{"compound": "AsCl5Rb2", "space_group": "I4mm", "method": "r2SCAN+rVV10", "quadrupole coupling size (As) [MHz]": 79.8, "highest NQR line (As) [MHz]": 39.9}
{"compound": "ErRb3Te6Tm2", "space_group": "C2/m", "method": "r2SCAN+rVV10 shifted to the HSE06 gap", "refractive index at long wavelengths": 2.46, "electronic permittivity": 6.05, "refractive index at 589 nm": 2.72, "birefringence at long wavelengths": 0.141, "birefringence at 589 nm": 0.243, "onset of direct absorption at 1 per μm [eV]": 3.02}
{"compound": "CdP2Rb2S6", "space_group": "P21/c", "method": "r2SCAN+SOC", "r2SCAN gap with the coupling [eV]": 3.22}
{"compound": "CsCe2US8", "space_group": "P-1", "method": "r2SCAN+rVV10", "mean Bader basin volume (Cs) [Å³]": 37.5, "mean Bader basin volume (Ce) [Å³]": 18.9, "mean Bader basin volume (U) [Å³]": 18.2, "mean Bader basin volume (S) [Å³]": 31.0}